DFT results

cubic intermetallic RhPdCuZn (F-43m) was studied in r2SCAN, where its Drude plasma energy ħΩ_p equals 5.15 eV, its rms Fermi velocity ⟨v_F²⟩^(1/2) equals 4.01 ×10⁵ m/s and its ρλ equals 8.18 ×10⁻¹⁶ Ω m².

Within r2SCAN, tetragonal intermetallic Pd5InAl2 (I4/mmm) is found to have a Drude plasma energy ħΩ_p of 6.05 eV, an rms Fermi velocity ⟨v_F²⟩^(1/2) of 7.83 ×10⁵ m/s, a ρλ of 11.2 ×10⁻¹⁶ Ω m², a minimum plasma energy ħω_p of 5.68 eV, a maximum plasma frequency of 6.74 eV and a resistivity–mean free path product along the best axis of 9.40 ×10⁻¹⁶ Ω m².

tetragonal intermetallic MgPdCu2 (P4/mmm) was studied in r2SCAN, where its Drude plasma energy ħΩ_p equals 6.29 eV, its rms Fermi velocity ⟨v_F²⟩^(1/2) equals 10.2 ×10⁵ m/s, its ρλ equals 13.2 ×10⁻¹⁶ Ω m², its minimum plasma energy ħω_p equals 4.98 eV, its maximum plasma frequency equals 6.85 eV and its resistivity–mean free path product along the best axis equals 11.4 ×10⁻¹⁶ Ω m².

Within r2SCAN, orthorhombic intermetallic Sc2RhGa3 (Fmmm) is found to have a Drude plasma energy ħΩ_p of 3.89 eV, an rms Fermi velocity ⟨v_F²⟩^(1/2) of 4.60 ×10⁵ m/s, a ρλ of 16.5 ×10⁻¹⁶ Ω m², a minimum plasma energy ħω_p of 3.06 eV, a maximum plasma frequency of 4.98 eV and a resistivity–mean free path product along the best axis of 9.87 ×10⁻¹⁶ Ω m².

BaRuSi (Cmcm) was studied in r2SCAN+rVV10, where its Drude plasma energy ħΩ_p equals 2.16 eV, its rms Fermi velocity ⟨v_F²⟩^(1/2) equals 3.00 ×10⁵ m/s, its ρλ equals 33.2 ×10⁻¹⁶ Ω m², its minimum plasma energy ħω_p equals 1.94 eV, its maximum plasma frequency equals 2.26 eV and its resistivity–mean free path product along the best axis equals 30.5 ×10⁻¹⁶ Ω m².

Within r2SCAN, La2YRhPd2Sn3 (Amm2) is found to have a Drude plasma energy ħΩ_p of 2.78 eV, an rms Fermi velocity ⟨v_F²⟩^(1/2) of 4.38 ×10⁵ m/s, a ρλ of 28.9 ×10⁻¹⁶ Ω m², a minimum plasma energy ħω_p of 2.38 eV, a maximum plasma frequency of 3.33 eV and a resistivity–mean free path product along the best axis of 19.8 ×10⁻¹⁶ Ω m².

tetragonal intermetallic BaCa2Zn (P4mm) was studied in r2SCAN, where its Drude plasma energy ħΩ_p equals 2.99 eV, its rms Fermi velocity ⟨v_F²⟩^(1/2) equals 4.18 ×10⁵ m/s, its ρλ equals 24.8 ×10⁻¹⁶ Ω m², its minimum plasma energy ħω_p equals 2.35 eV, its maximum plasma frequency equals 3.27 eV and its resistivity–mean free path product along the best axis equals 20.8 ×10⁻¹⁶ Ω m².

Within r2SCAN, trigonal intermetallic Zr2Pd4GaAl (P-3m1) is found to have a Drude plasma energy ħΩ_p of 4.55 eV, an rms Fermi velocity ⟨v_F²⟩^(1/2) of 4.43 ×10⁵ m/s, a ρλ of 11.7 ×10⁻¹⁶ Ω m², a minimum plasma energy ħω_p of 3.52 eV, a maximum plasma frequency of 4.99 eV and a resistivity–mean free path product along the best axis of 10.2 ×10⁻¹⁶ Ω m².

Within r2SCAN, tetragonal intermetallic La2PtAu3Sn4 (P-4m2) is found to have a Drude plasma energy ħΩ_p of 4.43 eV, an rms Fermi velocity ⟨v_F²⟩^(1/2) of 6.55 ×10⁵ m/s, a ρλ of 17.7 ×10⁻¹⁶ Ω m², a minimum plasma energy ħω_p of 3.37 eV, a maximum plasma frequency of 4.88 eV and a resistivity–mean free path product along the best axis of 14.7 ×10⁻¹⁶ Ω m².

Within r2SCAN, cubic intermetallic CeOs2 (Fd-3m) is found to have a Drude plasma energy ħΩ_p of 2.20 eV, an rms Fermi velocity ⟨v_F²⟩^(1/2) of 1.93 ×10⁵ m/s and a ρλ of 22.5 ×10⁻¹⁶ Ω m².

Within r2SCAN, tetragonal PuRhAsH (P4/nmm) is found to have a Drude plasma energy ħΩ_p of 1.20 eV, an rms Fermi velocity ⟨v_F²⟩^(1/2) of 1.44 ×10⁵ m/s, a ρλ of 60.9 ×10⁻¹⁶ Ω m², a minimum plasma energy ħω_p of 1.16 eV, a maximum plasma frequency of 1.28 eV and a resistivity–mean free path product along the best axis of 59.4 ×10⁻¹⁶ Ω m².

tetragonal zirconium vanadium tin silicide Zr2V2SnSi (P4mm) was studied in r2SCAN, where its Drude plasma energy ħΩ_p equals 2.89 eV, its rms Fermi velocity ⟨v_F²⟩^(1/2) equals 3.56 ×10⁵ m/s, its ρλ equals 21.7 ×10⁻¹⁶ Ω m², its minimum plasma energy ħω_p equals 1.86 eV, its maximum plasma frequency equals 3.29 eV and its resistivity–mean free path product along the best axis equals 17.1 ×10⁻¹⁶ Ω m².

Mg2PtNpO8 (Cmmm) was studied in r2SCAN, where its Drude plasma energy ħΩ_p equals 0.28 eV, its rms Fermi velocity ⟨v_F²⟩^(1/2) equals 0.48 ×10⁵ m/s, its ρλ equals 359 ×10⁻¹⁶ Ω m², its minimum plasma energy ħω_p equals 0.13 eV, its maximum plasma frequency equals 0.40 eV and its resistivity–mean free path product along the best axis equals 221 ×10⁻¹⁶ Ω m².

Within r2SCAN, cubic cesium strontium neptunium oxide Cs2SrNpO6 (Fm-3m) is found to have a Drude plasma energy ħΩ_p of 0.75 eV, an rms Fermi velocity ⟨v_F²⟩^(1/2) of 0.52 ×10⁵ m/s, a ρλ of 48.8 ×10⁻¹⁶ Ω m² and a current spin polarisation P of -100 %.

Within r2SCAN, orthorhombic intermetallic Fe3RhPd2 (Cmmm) is found to have a Drude plasma energy ħΩ_p of 5.72 eV, an rms Fermi velocity ⟨v_F²⟩^(1/2) of 4.77 ×10⁵ m/s, a ρλ of 9.39 ×10⁻¹⁶ Ω m², a minimum plasma energy ħω_p of 5.41 eV, a maximum plasma frequency of 5.97 eV and a resistivity–mean free path product along the best axis of 8.65 ×10⁻¹⁶ Ω m².

Within r2SCAN, Ba2Pd2Au (C2/m) is found to have a Drude plasma energy ħΩ_p of 2.27 eV, an rms Fermi velocity ⟨v_F²⟩^(1/2) of 4.38 ×10⁵ m/s, a ρλ of 44.8 ×10⁻¹⁶ Ω m², a minimum plasma energy ħω_p of 1.72 eV, a maximum plasma frequency of 2.57 eV and a resistivity–mean free path product along the best axis of 35.5 ×10⁻¹⁶ Ω m².